[TASK] LiAgGa2S4 (space group I-4): theoretical E_gap = 3.51 eV
[hybrid DFT (HSE06)] TlAlGeSiO6 (space group I41/a): theoretical E_gap = 5.88 eV